compound, symmetry, system, method, computed E_gap [eV], expt.
hexagonal Zr2RuSi, "P63/mmc, No. 194", -, r²SCAN, 0.0, -
hexagonal InGaO3, "P63/mmc, No. 194", P = 6 GPa, GGA-PBEsol, 1.7, "InGaO3 (β-Ga2O3 type, C2/m) at ambient pressure: band gap = 3.3 eV (approximate)"
L10 AuCu, -, +1.5% equibiaxial strain in (001), GGA-PBEsol, 0.0, -
rhombohedral MgZnSe2, "R-3m, No. 166", -1% equibiaxial strain in (0001), GLLB-SC, 1.1, -
cubic HfSc3N4, "Pm-3m, No. 221", -, GGA-PBEsol, 0.0, -
antifluorite Be2C, -, P = 15 GPa, HSE, 2.0, -
c-BP, -, under uniaxial strain of -1% in the [110] direction, HSE, 2.0, unstrained BP (F-43m): band gap = 2.0 eV (298 K)
rhombohedral NaSbN2, "R-3m, No. 166", -, r²SCAN, 2.2, -